When an O atom (bonded to 2 In and 2 Zn; 3.98 Å from the defect) at interstitial H (charge +1; as a hydroxyl; nearest metals Ga at 2.4 Å, Zn at 2.5 Å, Zn at 2.6 Å, In at 2.9 Å and Zn at 2.9 Å) in amorphous InGaZnO4 cooled from the melt at 270 K/ps is calculated with DFT (r2SCAN) (remark: such values missed their lab check; a learned potential made the glass; includes a lasting rearrangement of the glass), the C_Q(¹⁷O) is 2.23 MHz and the η (EFG) is 0.89.